Calculated properties

A 2D sheet of SbSc3Te6 was studied in PET-OMAD-S (machine-learned potential) (remark: doubtful: the cell and its end members may not have kept one structure), where its alloy formation energy referenced to the corresponding Sc2Te3 and Sb2Te3 sheets equals -1.489 meV per atom.
A 2D sheet of Sb5Sc3Te12 was studied in r2SCAN+rVV10 (remark: doubtful: it includes the strain energy of another functional's geometry), where its alloy formation energy referenced to the corresponding Sc2Te3 and Sb2Te3 sheets equals -7.238 meV per atom.